First-principles data

With DFT (PBEsol), we obtain for a freestanding sheet of MoSeTe (in-plane ε$_{xx}$ = ε$_{yy}$ = +4.5%) a work function φ of 4.90 eV.
Calculations on a sheet of TiVSe2Te2 (-2% biaxial strain in its plane) with DFT (PBEsol) (remark: doubtful) yield a work function φ of 4.58 eV.